First-principles data

We ran DFT-r2SCAN on neutral N at an interstitial site in InAu3 [Pm-3m] (32-atom cell, Au-rich) (remark: doubtful) and found that its E_f is 2.6 eV.
When a neutral Mg vacancy defect (8-fold site) in Rh4VMg3 [P4/mmm] (32-atom cell, from the pure elements) is calculated with r2SCAN+D3(BJ)-ATM (remark: doubtful: it includes the strain energy of another functional's geometry), the E_f is 3.6 eV.
When a neutral Zr vacancy defect in Co4ZrP2 [P42/mnm] (28-atom cell, from the pure elements) is calculated with DFT-PBEsol, the E_f is 3.9 eV.
We ran DFT-PBEsol on a neutral O vacancy defect in MnAgO2 [C2/m] (36-atom cell, from the pure elements) (remark: not the ground state) and found that its E_f is 2.9 eV.